Q: What does BEEF-vdW give for the (1 0 0) face of La2Ni2Ga (C2/c) (film 13.6 angstroms in thickness)?
A: The work function is 2.6 eV.

Q: What does PBEsol give for the (1 0 0) face of RhCo2 (P4/nmm) (film 6.5 angstroms in thickness)?
A: The density of states within about 0.2 eV of the Fermi level is 1.403 states/eV per atom, the spin polarisation near the Fermi level is -34.79 % and the largest spin moment on one atom is 1.879 μB.

Task: estimate the HSE06 result for K2NaCdF6 (I4/m) (remark: doubtful: the average over energy may be far from the value at the Fermi level itself, and can even change the other way).
Answer: density of states within about 0.2 eV of the Fermi level 0.833 states/eV per atom

Task: estimate the HSE06 result for Bi substituting for Sn (site 2 of 5) in Sn5Ge8Si (Cm) (1 in 15).
Answer: theoretical gap between filled and empty levels 0.000 eV

Q: What does r2SCAN+rVV10 give for a neutral Ca-on-Zn antisite in Ca2Ni2Zn (Immm) (40-atom cell)?
A: The density of states within about 0.4 eV of the Fermi level is 0.491 states/eV per atom.

Q: What does PBEsol give for the (0 0 1) face of TaPt2Pd (Pmmn) (film 14.5 angstroms in thickness)?
A: The density of states within about 0.2 eV of the Fermi level is 0.467 states/eV per atom.

Task: estimate the N12 result for the (1 1 0) face of Pt2ZnSi2 (C2/m) (film 12.4 angstroms in thickness) (remark: doubtful: it includes the strain energy of another functional's geometry).
Answer: surface energy 1.5 J/m²

Task: estimate the HSE06 result for a (100)-oriented film of Pb2SnS3 (slab thickness ca. 8 Å, Miller indices {110} referred to the underlying cubic lattice).
Answer: electron affinity 3.1 eV

Task: estimate the r2SCAN result for Si replacing Be (Si_{Be}) in CsCl-type BeCu (1 out of 16).
Answer: density of states within about 0.4 eV of the Fermi level 0.236 states/eV per atom

Task: estimate the r2SCAN+rVV10 result for the (1 0 0) face of BaFeRhAs2 (I-4m2) (film 6.0 angstroms in thickness).
Answer: magnetic moment 0.5 μB per atom

Task: estimate the PBEsol result for SrAu2Zn2 (I4/mmm).
Answer: bulk modulus 75 GPa

Q: What does HSE06 give for neutral interstitial B (B_{i}) in TaCuGe2 (P4/nmm) (32-atom host supercell)?
A: The density of states within about 0.4 eV of the Fermi level is 0.222 states/eV per atom.

Q: What does MVS give for LuNiGa2 (Cmcm)?
A: The density of states within about 0.4 eV of the Fermi level is 0.344 states/eV per atom.

Task: estimate the MACE-MPA-0 (machine-learned potential) result for the (11-20) surface of NaTmS2 (R-3m) (3.9 Å film).
Answer: surface energy 0.6 J/m²

Q: What does HISS give for Ga replacing Al (Ga_{Al}) in Cr2AlC (R-3m) (1 out of 7) (remark: doubtful: the result may owe much to the strain of another method's geometry)?
A: The density of states within about 0.4 eV of the Fermi level is 0.202 states/eV per atom, the spin polarisation near the Fermi level is -23.92 %, the net spin moment of the cell is 30.96 μB and the largest spin moment on one atom is 2.431 μB.

Task: estimate the PBEsol result for the (100) surface of La2Sc2Sb2P (I4/mmm) (4.8 Å film).
Answer: density of states within about 0.2 eV of the Fermi level 1.179 states/eV per atom

Task: estimate the HSE06 result for Hf8C3N3S2 (P-3m1).
Answer: density of states within about 0.4 eV of the Fermi level 0.243 states/eV per atom

Q: What does HSE06 give for Pb replacing In (Pb_{In}) in a sheet of InSbSe3 (x_Pb = 14.3%)?
A: The theoretical widest gap near the Fermi level is 0.937 eV, the net spin moment of the cell is 1 μB and the largest spin moment on one atom is 0.104 μB.

Task: estimate the r2SCAN result for Zr6AgIn (Pm-3).
Answer: lattice constant a 5.588 Å

Task: estimate the TASK result for the (0 1 0) face of InAlPSb (P21/m) (film 9.9 angstroms in thickness).
Answer: work function 4.3 eV

Q: What does r2SCAN give for the (1 0 0) face of Ca2Ir2Ga (Immm) (film 6.0 angstroms in thickness) (remark: doubtful)?
A: The density of states within about 0.2 eV of the Fermi level is 0.650 states/eV per atom.

Q: What does HSE06 give for the (001) surface of YRu4Sn6 (I-42m) (14.7 Å film) (remark: doubtful: it includes the strain energy of another functional's geometry)?
A: The surface energy is 1.6 J/m².

Task: estimate the PBEsol result for the (11-20) face of RhCo2Ni (P3m1) (film 3.8 angstroms in thickness).
Answer: mean distance to the nearest neighbour 2.332 Å, distance between the film's outermost nuclei 2.538 Å and shortest distance between two atoms 2.238 Å

Q: What does HSE12s give for a neutral Se vacancy defect (Vac_{Se}) (site 4 of 4) in TiZr2TaSe8 (C2/m) (24-atom host supercell)?
A: The density of states within about 0.4 eV of the Fermi level is 0.407 states/eV per atom.

Task: estimate the PBEsol result for the (11-20) face of LiVSe2 (R3m) (film 10.1 angstroms in thickness).
Answer: electron affinity 4.3 eV

Task: estimate the r2SCAN result for In2Al3Sb5 (I-4m2).
Answer: formation energy -0.2 eV per atom

Q: What does r2SCAN give for Co substituting for Cu in Ti4Cu2O (Fd-3m) (1 in 8)?
A: The density of states within about 0.4 eV of the Fermi level is 0.606 states/eV per atom, the spin polarisation near the Fermi level is -10.33 %, the net spin moment of the cell is 10 μB and the largest spin moment on one atom is 1.046 μB.

Q: What does r2SCAN+rVV10 give for P substituting for Si (site 3 of 4) in GeSi3 (P-4m2) (1 in 24)?
A: The substitution energy is 0.3 eV.

Q: What does PBEsol give for Tm2Au2In (P4/mbm)?
A: The lattice constant a is 7.759 Å, the lattice constant c is 3.780 Å, the density is 12.36 g/cm³, the mean distance to the nearest neighbour is 2.892 Å and the shortest distance between two atoms is 2.815 Å.

Task: estimate the SOGGA result for Ra2LuSbO6 (Fm-3m).
Answer: mean electronic relative permittivity 4.488, long-wavelength refractive index (mean over directions) 2.119 and birefringence (extraordinary less ordinary index) 0.000

Task: estimate the PBEsol result for the (10-11) face of Ir3Zn2 (R-3m) (film 9.4 angstroms in thickness).
Answer: density of states within about 0.2 eV of the Fermi level 0.909 states/eV per atom

Task: estimate the HSE06+D3(BJ) result for SrTl2O2 (R-3m).
Answer: theoretical band gap 2.4 eV